Calculated properties

rev-vdW-DF2 gives CH2N adsorbed on the Ir (111) facet a d_min(C–Ir), adsorbate C to surface Ir of 2.16 Å, a d_min(N–Ir), adsorbate N to surface Ir of 2.01 Å, an internal C-H bond length of the adsorbate of 1.09 Å and an internal C-N bond length of the adsorbate of 1.38 Å.
harmonic transition-state theory on r2SCAN+rVV10//rev-vdW-DF2 predicts that the Langmuir–Hinshelwood step cyclo[C(CHCH2)CHCH(O)CHCHCH](a) + O(a) → cyclo[C(CCH2)CHCH(O)CHCHCH](a) + OH(a) over Mo(111) (remark: the same calculation in rev-vdW-DF2 missed its lab check on barriers) has a log10 of the forward rate constant in s⁻¹ at 200 °C, per site at unit coverages of 2.2, a log10 of the forward rate constant in s⁻¹ at 300 °C, per site at unit coverages of 4.1, a log10 of the forward rate constant in s⁻¹ at 400 °C, per site at unit coverages of 5.4 and a log10 of the reverse rate coefficient in s⁻¹ per surface site at 300 °C, for unit coverages of the reacting species of 10.7.